DFT results

## AlCu2 in P-3m1, (10-10) face, d_slab = 3.6 Å
DFT-LDA results
remark: doubtful: it includes the strain energy of another functional's geometry
surface energy per unit area: 1.89 J/m²

## NbTa2HfN4 in P3m1, (11-20) face, d_slab = 6.0 Å
HSE results
remark: doubtful: it includes the strain energy of another functional's geometry
surface energy per unit area: 2.67 J/m²

## In5Cl3I2 in C2/m, (010) surface, 7.2 Å film
GGA-PBEsol results
remark: doubtful: the cell's symmetry or starting geometry may have kept it from a lower structure
surface energy per unit area: 0.14 J/m²

## Au3Ge2 in P-1, (100) face, d_slab = 14.7 Å
BEEF-vdW results
remark: doubtful: it includes the strain energy of another functional's geometry
surface energy per unit area: 0.46 J/m²

## Ru3Mo2W in P-6m2, (11-20) face, d_slab = 6.9 Å
HSE results
remark: doubtful: it includes the strain energy of another functional's geometry
surface energy per unit area: 2.96 J/m²

## AlFe2 in I4/mmm, (100) face, d_slab = 4.3 Å
MEAM (force field) results
surface energy per unit area: 2.19 J/m²

## Ge2SbTe4 in C2/m, (110) face, d_slab = 11.6 Å
r²SCAN results
surface energy per unit area: 0.19 J/m²

## Ag4Cu in Pmmm, (110) surface, 4.5 Å film
EAM (force field) results
surface energy per unit area: 0.89 J/m²

## CaSe2O5 (calcium pyroselenite) in C2/c, (001) face, d_slab = 13.4 Å
r²SCAN results
surface energy per unit area: 0.25 J/m²

## Mg6SSe5 in C2/m, (010) face, d_slab = 5.7 Å
MACE-MPA-0 (machine-learned potential) results
surface energy per unit area: 0.64 J/m²

## PtMg2 in I4/mcm, (101) face, d_slab = 6.3 Å
HSE results
remark: doubtful: it includes the strain energy of another functional's geometry
surface energy per unit area: 1.18 J/m²

## NbW4Mo in Amm2, (010) surface, 9.5 Å film
r²SCAN results
remark: doubtful: the cells may differ in a second way, such as a distortion that only some of them made, so their differences needn't come from the stated change
surface energy per unit area: 3.94 J/m²